formula & case & method & remark & net Bader charge of the tantalum atom under attack [e] & atoms-in-molecules (AIM) net charge of the leaving nitrogen [e] & Bader charge on the Br atom of the molecule [e] & transferred-H Bader charge [e] \\
\hline
vitreous Ta3N5 & reaction Ta-N + HBr → Ta-Br + H-N of one molecule with one Ta-N bond, product of attack on Ta with 6 N ligands, at one bond of length 1.93 Å selected for a low TS, leaving N attached to 2 Ta at 145° relative to the bond & r²SCAN+rVV10 & a learned potential made the glass; other bonds change too; the molecule falls apart with no barrier; the attacked bond doesn't fully break & 2.59 & -1.40 & -0.55 & 0.38 \\